{"formula": "Ca2La2PdPt2", "sg": "C2/m", "xc": "DFT-r2SCAN", "field gradient Vzz (Pt) [×10²¹ V/m²]": -14.7, "field gradient's asymmetry (Pt)": 0.11}
{"formula": "SmCo3B2", "sg": "P6/mmm", "xc": "DFT-r2SCAN", "remark": "The state that began with all its spins parallel has moments of quite other sizes, and lies 20 meV per spin above this order in r2SCAN, which is far less than in the model. So its spins don't follow the model, and none of these values can be relied on", "Curie Weiss temperature without 4f moments [K]": -18}